Simulation summary

Task: estimate the DFT (r2SCAN) result for amorphous TiB2 with an Ti vacancy (mean over sites) (remark: not checked against measurements; a learned potential made the glass; sites were chosen for an easy hop of the host's atom).
Answer: vacancy hopping barrier through exchange with a neighbouring Ti atom 1.72 eV

Task: estimate the DFT (r2SCAN) result for amorphous TiSi with an Ti vacancy (mean over sites) (remark: not checked against measurements; a learned potential made the glass; sites were chosen for an easy hop of the host's atom).
Answer: vacancy hopping barrier through exchange with a neighbouring Ti atom 0.91 eV

Task: estimate the DFT (r2SCAN) result for amorphous Ti47N33O20 with an Ti vacancy (mean over sites) (remark: not checked against measurements; a learned potential made the glass; sites were chosen for an easy hop of the host's atom).
Answer: vacancy hopping barrier through exchange with a neighbouring Ti atom 0.92 eV